First-principles data

## AsBi2Ca4Cu2Sb [Cm, No. 8]
DFT-PBEsol results
V/N: 25.8 Å^3/atom

## SrO [F-43m], on the lattice of BaO
DFT (r2SCAN) results
mean distance to the closest neighbouring atom: 2.566 Å
mean distance d_avg of the 4 nearest atoms from the Sr site: 2.566 Å